Task: estimate the r2SCAN+U+rVV10 result for MnCu2I4 (No. 111).
Answer: average atomic basin volume of copper from Bader analysis 16.7 Å3, average atomic basin volume of manganese from Bader analysis 16.3 Å3 and average atomic basin volume of iodine from Bader analysis 42.6 Å3

Task: estimate the r2SCAN+rVV10 result for CoGa2Se4 (P-3m1).
Answer: average atomic basin volume of cobalt from Bader analysis 11.5 Å3, average atomic basin volume of gallium from Bader analysis 14.8 Å3 and average atomic basin volume of selenium from Bader analysis 28.4 Å3

Task: estimate the r²SCAN result for SnSbF5 (No. 9).
Answer: average atomic basin volume of tin from Bader analysis 23.9 Å3, average atomic basin volume of antimony from Bader analysis 18.6 Å3 and average atomic basin volume of fluorine from Bader analysis 15.3 Å3

Task: estimate the r2SCAN+rVV10 result for La2AsS (P4/mmm).
Answer: average atomic basin volume of lanthanum from Bader analysis 22.8 Å3, average atomic basin volume of arsenic from Bader analysis 34.0 Å3 and average atomic basin volume of sulfur from Bader analysis 29.7 Å3

Q: What does r²SCAN give for MgPd3Zn2 (P4/mmm)?
A: The average atomic basin volume of magnesium from Bader analysis is 5.6 Å3, the average atomic basin volume of palladium from Bader analysis is 19.7 Å3 and the average atomic basin volume of zinc from Bader analysis is 11.2 Å3.

Task: estimate the r²SCAN result for La6Al2Sn (Immm).
Answer: average atomic basin volume of lanthanum from Bader analysis 31.5 Å3, average atomic basin volume of aluminum from Bader analysis 31.5 Å3 and average atomic basin volume of tin from Bader analysis 47.0 Å3

Task: estimate the r²SCAN result for Na3NbO4 (C2/m).
Answer: average atomic basin volume of sodium from Bader analysis 8.0 Å3, average atomic basin volume of niobium from Bader analysis 9.3 Å3 and average atomic basin volume of oxygen from Bader analysis 15.9 Å3

Q: What does r²SCAN give for cubic antiperovskite Na3OI?
A: The average atomic basin volume of sodium from Bader analysis is 9.4 Å3, the average atomic basin volume of oxygen from Bader analysis is 22.7 Å3 and the average atomic basin volume of iodine from Bader analysis is 50.9 Å3.

Q: What does r²SCAN give for Ca2SnO4 (Imma)?
A: The average atomic basin volume of calcium from Bader analysis is 12.9 Å3, the average atomic basin volume of tin from Bader analysis is 10.5 Å3 and the average atomic basin volume of oxygen from Bader analysis is 16.5 Å3.

Q: What does r²SCAN give for Sn6InMg (No. 123)?
A: The average atomic basin volume of magnesium from Bader analysis is 8.3 Å3, the average atomic basin volume of indium from Bader analysis is 25.2 Å3 and the average atomic basin volume of tin from Bader analysis is 29.5 Å3.

Q: What does r2SCAN+rVV10 give for C10H9BrO3 (No. 4)?
A: The average atomic basin volume of carbon from Bader analysis is 9.6 Å3, the average atomic basin volume of hydrogen from Bader analysis is 6.5 Å3, the average atomic basin volume of oxygen from Bader analysis is 16.0 Å3 and the average atomic basin volume of bromine from Bader analysis is 35.7 Å3.

Task: estimate the r²SCAN result for IrYSrO6 (No. 163).
Answer: average atomic basin volume of strontium from Bader analysis 17.7 Å3, average atomic basin volume of yttrium from Bader analysis 12.8 Å3, average atomic basin volume of iridium from Bader analysis 10.1 Å3 and average atomic basin volume of oxygen from Bader analysis 15.8 Å3

Task: estimate the r²SCAN result for Al4Ga3Ca (No. 123).
Answer: average atomic basin volume of calcium from Bader analysis 15.1 Å3, average atomic basin volume of gallium from Bader analysis 29.4 Å3 and average atomic basin volume of aluminum from Bader analysis 13.2 Å3

Task: estimate the r2SCAN+U+rVV10 result for C2H14F2Fe2N2O10S2 (No. 2).
Answer: average atomic basin volume of fluorine from Bader analysis 13.7 Å3

Q: What does r²SCAN give for SnIrSr (No. 12)?
A: The average atomic basin volume of strontium from Bader analysis is 20.2 Å3, the average atomic basin volume of iridium from Bader analysis is 28.1 Å3 and the average atomic basin volume of tin from Bader analysis is 30.9 Å3.

Q: What does r²SCAN give for Sn3MgBa3 (No. 12)?
A: The average atomic basin volume of barium from Bader analysis is 32.3 Å3, the average atomic basin volume of magnesium from Bader analysis is 10.9 Å3 and the average atomic basin volume of tin from Bader analysis is 49.9 Å3.